Simulation summary

We ran r2SCAN on the (10-11) In2Ti3 surface (R-3m, No. 166) (3.9 Å film) and found that its net magnetic moment μ is 0.7 μB/atom. When the (100) surface of CaRhBi2 (P4/nmm) (9.0 Å film) is calculated with PBEsol, the work function is 3.7 eV. When the point defect Sn_Mg in BaGe2Mg2 (I4/mmm, No. 139) (1 in 10) is calculated with optB88-vdW, the density of states within about 0.4 eV of the Fermi energy is 0.400 states/eV per atom. When the point defect Hf_Ti (5-fold site) in O8SiTi3 (Cm, No. 8) (1 in 9) is calculated with HSE06 (remark: doubtful: two programs disagree under PBEsol), the ΔE_sub is -0.3 eV. When Al3Pd (Pnma, No. 62) is calculated with PET-OMAD-S (machine-learned potential), the V/N is 16 A^3/atom. We ran r2SCAN on the (100) Au3In2Pd surface (C2/m, No. 12) (11.9 Å film) and found that its work function is 4.4 eV. We ran PBEsol on CsRbAu2O2 (Immm) and found that its V/N is 25 A^3/atom. We ran r2SCAN on Ni2SnYb (Pm-3m, No. 221) (remark: doubtful) and found that its E_form is -0.2 eV per atom. When the neutral point defect V_P in filled skutterudite P12Ru4Th (34-atom cell, from the pure elements) is calculated with PBEsol, the formation energy E_f is 3.9 eV. When Sc3PtGa5 (P-62m) is calculated with r2SCAN, the V/N is 17 A^3/atom. We ran r2SCAN on the (100) surface of AgZnVO4 (I-4) (12.6 Å film) and found that its EA is 4.8 eV. We ran AM05 on the (110) surface of Co5Pd (P4/mmm) (5.4 Å film) and found that its density of states within about 0.2 eV of the Fermi energy is 1.475 states/eV per atom and its maximum local spin moment is 1.929 μB. When Na3PSe4 (R3m, No. 160) is calculated with r2SCAN, the a-axis lattice constant is 10.34 Å and the lattice constant c is 25.34 Å. We ran LDA on the neutral point defect V_S (4-fold site) in Bi5S8 (F-43m, No. 216) (26-atom cell) and found that its density of states within about 0.4 eV of the Fermi energy is 0.025 states/eV per atom. When the point defect Ga_Zn in La2PdZn (P21/m, No. 11) (1 in 8) is calculated with r2SCAN, the a-axis lattice constant is 6.063 Å, the lattice constant b is 4.701 Å, the lattice constant c is 8.108 Å, the mean dopant–neighbour distance over the 9 closest atoms is 3.104 Å and the relative change in mean atomic volume is 0.148 %. When the (101) CaCoF4 surface (I41/a, No. 88) (9.4 Å film) is calculated with N12, the ionization energy is 4.7 eV.